Computed values

When the NH2⁺ + ZrF + 2e⁻ fragmentation channel of gas-phase ZrF(NH2) under electron impact is calculated with r2SCAN-D4//ωB97X-D3(BJ) (remark: not checked against measurements; a ground state's spin is unsure), the thermochemical threshold at 0 K is 15.40 eV.
We ran RPBE//r2SCAN+rVV10 on the etch step (*O)TiF3 + HF(g) + H2O(g) → *OH + H2O(g) + TiF4(g) (HF breaking the last Ti-O back bond, with H2O as the proton's relay; once the site has reacted with 2 HF; Ti in place of the reacting Si atom; the site also has a dative bond to *OH) on α-cristobalite SiO2(101) with 4.9 single silanols per nm² (1.63 nm² cell) (remark: r2SCAN+rVV10 missed its lab check on barriers; a higher saddle may lie on the way; the saddle covers only a later part of the step; the saddle covers only part of the step) and found that its Ea,rev (from adsorbed products) is 1.20 eV.
When the (111) intrinsic stacking fault in InAs in F-43m (periodic images 49 Å apart) is calculated with r2SCAN (remark: not checked against measurements; a shift away from the gap comes only from the repetition), the calculated band-gap shrinkage is -0.003 eV, the ΔEv relative to the perfect crystal is 0.009 eV and the ΔEc relative to the perfect crystal (positive = higher in energy) is 0.012 eV.
When the second transition state in the aqueous cleavage of the Si-O bond of Si(OH)F2-OH by HF2⁻ (3 further explicit waters, etchant at 1 mol/L, associative path; at this point: Si-O forms and H transfer) is calculated with B3LYP-D4/C-PCM, the Si(central)–O(leaving) bond length is 1.740 Å, the absolute value of the imaginary frequency is 71 1/cm, the Si···O distance for the bond being formed is 2.934 Å and the entering group–reaction centre–leaving group angle is 83 deg.
When an In atom (neighbours O at 2.09, 2.11, 2.24, 2.34 and 2.49 Å; nearest metal Zn at 2.94 Å; 1.93 Å from the defect) with the most spin in its sphere at an O vacancy (charge +1; the missing O was bonded to 1 In, 1 Ga and 1 Zn; nearest metals In at 1.9 Å, Zn at 2.2 Å, Ga at 2.8 Å, Zn at 3.1 Å and Zn at 3.3 Å) in non-crystalline In–Ga–Zn oxide with [In]:[Ga]:[Zn] = 1:1:4 is calculated with HSE06 on r2SCAN geometries (remark: not checked against measurements; a learned potential made the glass; it may ionize in a larger cell; this method's Ga and In couplings were 30 to 70% too small in two measured radicals; the isotropic part lacks core polarization; this form is never the stable one in HSE06), the a_iso(¹¹⁵In) is 4493 MHz, the ¹¹⁵In hyperfine interaction along the principal axis of weakest coupling is 4428 MHz, the principal ¹¹⁵In hyperfine coupling constant of intermediate magnitude is 4431 MHz and the principal ¹¹⁵In hyperfine coupling constant of greatest magnitude is 4620 MHz.
When Si on B's site in h-BN in P63/mmc (at the measured lattice, charge +1) is calculated with r2SCAN (remark: such values missed their lab check), the initial-state EB(defective) − EB(pristine) for N 1s, averaged over 3 atoms 1.7 Å from the defect center is 0.87 eV, the N 1s initial-state CLS (binding-energy scale, perfect-crystal reference) of one atom at a distance of 2.0 Å from the defect centre is 2.75 eV, the initial-state EB(defective) − EB(pristine) for N 1s, averaged over 2 atoms 3.0 Å from the defect center is 0.92 eV and the initial-state EB(defective) − EB(pristine) for N 1s, averaged over 4 atoms 3.5 Å from the defect center is 1.08 eV.
When an In atom (bonded to 6 O; 3.41 Å from the defect) at interstitial H (charge +1; as a hydroxyl; nearest metals In at 2.6 Å, In at 2.7 Å, Zn at 2.7 Å, Zn at 2.8 Å and Zn at 3.0 Å) in amorphous In-Ga-Zn oxide (In:Ga:Zn = 2:1:2) is calculated with r2SCAN (remark: such values missed their lab check, which had only other elements; a learned potential made the glass), the ¹¹⁵In nuclear quadrupole coupling constant (C_Q) is 159 MHz and the electric field gradient asymmetry parameter is 0.12.
We ran HSE06 on Cu replacing Ga in alpha-GaN (charge +1, spin 3/2, about C3v symmetry, nucleus: Cu with 4 N at 1.96 Å, part of the defect and with the most spin) (remark: transition-metal guests' couplings missed their lab check; much of the isotropic part may be the PAW potential's error; the orbital term is left out, and may be large) and found that its smallest-magnitude principal value of the ⁶³Cu hyperfine tensor is -260 MHz, its middle-magnitude principal ⁶³Cu HFCC is -267 MHz, its largest-magnitude principal ⁶³Cu HFCC is -267 MHz and its core-polarization contribution to the isotropic hyperfine coupling constant of ⁶³Cu is -73.4 MHz.
We ran r2SCAN-D4//ωB97X-D3(BJ) on the gas-phase dissociative electron attachment e⁻ + TaCl5(PMe3) → TaCl4(PMe3) + Cl⁻ (remark: not checked against measurements) and found that its thermochemical threshold at 0 K is 0.28 eV.
When the Ge(SiH3)(OH)2-SiH3 + HO2⁻ reaction in aqueous solution (Ge–Si bond oxidation, SiGe cluster model) (1 further explicit water, etchant at 1 mol/L, multistep oxidation) is calculated with ωB97M-V/C-PCM//B3LYP-D4 (remark: this method missed its lab check; with so few waters the separated reactants lie too high, so the etchant seems too reactive; ωB97M-V's barriers for Ge and SiGe are far above those from measured etch rates), the Δ‡G at 25 °C (greatest increase from the reactants or any preceding local minimum) is 44.2 kJ mol⁻¹ and the log10 of the per-bond transition state theory rate in s⁻¹ at 25 °C in 1 M etchant is 5.1.
When Co(CH2CHCH) adsorbed on (100)-oriented CoSi with Co/Si termination after predeposition of 15.4 Si atoms/nm² (1.17 nm² of surface per periodic cell) is calculated with RPBE//rev-vdW-DF2 (remark: the same calculation in rev-vdW-DF2 missed its lab check on clean surfaces; the surface itself rearranges), the formation energy w.r.t. Co(s) + CH4(g) + H2(g) is 2.85 eV and the coverage-induced change in adsorption energy from the clean surface (positive if weaker) is -1.18 eV.
When ZrO2 in the polar orthorhombic phase (space group Pca2_1, No. 29) with uncompensated V_O on 1.56% of O sites (film orientation: (111), biaxial strain: -2%, cell: Zr32O63, single domain, long axis: 1, polarization direction (fluorite reference): 3) is calculated with r2SCAN+rVV10 (remark: not checked against measurements), the clamped-film piezoelectric coefficient d33,f along the film normal is -3.50 pm/V.
We ran r2SCAN with HSE06 band edges on Ta at an interstitial site in B3 AlP (under the most favourable growth conditions for the dopant, Δμ_Ta = -0.79 eV relative to the elemental phase) (remark: a lower state may be missing; not checked against measurements) and found that its E_f(q = +2, EF = E_VBM) is 1.71 eV, its E_f(q = +1, EF = E_VBM) is 3.03 eV, its E_f(q = 0, EF = E_VBM) is 4.86 eV, its E_f(q = -1, EF = E_VBM) is 7.20 eV and its defect formation energy E^f for a mid-gap Fermi level is 3.99 eV.
When *C2H5 → *C2H4 + *H on the Al/Sc-terminated Al3Sc(111) facet is calculated with rev-vdW-DF2, the dTS(C-H), breaking bond is 1.54 Å, the modulus of the imaginary harmonic frequency of the transition structure on a rigid slab is 830 1/cm, the q_ads(TS), net Bader charge is -0.69 e and the ZPE correction to the forward barrier is -0.15 eV.
We ran r2SCAN on S substituting for Si at the Σ3 (111)[1-10] symmetric tilt grain boundary in fluorite NiSi2 (substituting on the most compressed Si site, one solute atom per 0.88 nm²) (remark: not checked against measurements; the solute relaxes over 1 Å off that site) and found that its segregation energy relative to a substitutional site in bulk NiSi2 (negative = favorable segregation) is -0.25 eV.
When N on Si's site next to a vacancy of Si in diamond cubic Si in Fd-3m (charge 0, spin 1/2, about Cs symmetry, nucleus: Si with 3 Si at 2.33 to 2.34 Å, with the most spin) is calculated with HSE06 (remark: the isotropic part lacks core polarization), the ²⁹Si principal hyperfine coupling constant (smallest in magnitude) is -236 MHz, the median-magnitude eigenvalue of A(²⁹Si) is -236 MHz and the ²⁹Si A-tensor eigenvalue of greatest magnitude is -407 MHz.
We ran B2GP-PLYP-D3(BJ)//ωB97X-D3(BJ) on O⁺ fragment ion production via e⁻ + ReO2Br → ReOBr + O⁺ + 2e⁻ in the gas phase (remark: not checked against measurements) and found that its thermochemical threshold at 0 K is 20.70 eV.
When Ir (301) in Fm-3m (stepped surface with (100) terraces, unreconstructed) is calculated with LDA on rescaled PBEsol geometries (remark: not checked against measurements), the E_surf is 3.68 J/m^2.
We ran HSE06 on r2SCAN geometries on an In atom (bonded to 5 O; to 6 O without the defect; 2.40 Å from the defect) at an O vacancy (charge +2; the missing O was bonded to 2 In and 1 Ga; nearest metals In at 2.3 Å, In at 2.4 Å, Ga at 2.6 Å, Zn at 3.4 Å and Ga at 3.5 Å) in non-crystalline In–Ga–Zn oxide with [In]:[Ga]:[Zn] = 3:1:2 (remark: such values missed their lab check, which had only other elements; a learned potential made the glass) and found that its ¹¹⁵In nuclear quadrupole coupling constant (C_Q) is -183 MHz.
We ran rev-vdW-DF2 on CHOH adspecies on the Si termination of TaSi2(10-12) (remark: the surface itself rearranges) and found that its q_ads (Bader) is -1.13 e, its ΔΦ upon adsorption (1 adsorbate per 1.53 nm²) is -0.16 eV and its largest harmonic frequency of the adsorbed species is 3156 1/cm.
We ran scalar-relativistic CCSD(T) on the Te–I pair (neutral atoms, isolated) (lowest electronic state found, relative to the separated-atom limit) (remark: not checked against measurements) and found that its interaction energy ΔE_int at 0.8 Å is 798.4 eV, its interaction energy ΔE_int at 0.9 Å is 509.6 eV, its interaction energy ΔE_int at 1 Å is 327.4 eV, its interaction energy ΔE_int at 1.1 Å is 214.7 eV, its interaction energy ΔE_int at 1.2 Å is 144.3 eV and its interaction energy ΔE_int at 1.3 Å is 98.81 eV.
When a Zr atom (bonded to 1 H at 1.99 Å and 7 O at 2.07 to 2.44 Å; bonded to the added H; 3.6 Å into the orthorhombic Hf0.5Zr0.5O2 from the interface) at interstitial H (charge -1; 3.4 Å into the orthorhombic Hf0.5Zr0.5O2 from the interface) in a stack of orthorhombic-phase (100) Hf0.5Zr0.5O2 on top of a-SiO2 is calculated with r2SCAN ΔSCF on HSE06 geometries (remark: atoms' shifts narrowly missed their lab check; one small model of the interface; the alloy is an ordered stand-in), the core-level Zr 3d binding-energy shift (relative to the mean line inside the orthorhombic Hf0.5Zr0.5O2 without the defect) is -0.69 eV.
When surface-bound Si(CH3)3(N(C(CH3)(NCH3))(CH3)) on a (111)-oriented copper substrate is calculated with r2SCAN+rVV10//rev-vdW-DF2 (remark: the same calculation in rev-vdW-DF2 missed its lab check on binding energies), the free energy of adsorption with harmonic vibrational contributions at 200 °C and 10 Pa is 0.23 eV, the free energy of adsorption with harmonic vibrational contributions at 300 °C and 10 Pa is 0.54 eV and the free energy of adsorption with harmonic vibrational contributions at 400 °C and 10 Pa is 0.85 eV.
We ran rev-vdW-DF2 on adsorbed CH2C on Si/Ti-terminated Ti5Si3(0001) (remark: the program warned about an electronic state) and found that its shortest interfacial C–Ti bond, adsorbate C to surface Ti is 1.94 Å, its shortest interfacial H–Ti bond, adsorbate H to surface Ti is 2.02 Å, its C–C bond distance in the adsorbate is 1.41 Å and its longest intra-adsorbate C-H bond length is 1.15 Å.